Compound  System  Theory  Remark  ΔBE(N 1s) vs. N bonded to 2 C and 1 Hf in HfCp(NMe2)3(g) [eV]
α-cristobalite SiO2(101) with 4.9 single silanols per nm²  N atom (in C7H13HfN2; bonded to 2 C and Hf; accepting an H bond from O) of the adsorbed product of the step O-Hf(C5H5)(NMe2)2* + NH3 → O-Hf(C5H5)(NH2)(NMe2)* + HNMe2 (earlier: HfCp(NMe2)3 binds at O-H and loses NMe2 as HNMe2), coverage 0.61 per nm²  HSE06 ΔSCF on r2SCAN+rVV10 geometries  not checked against measurements; the product may have lower forms  0.62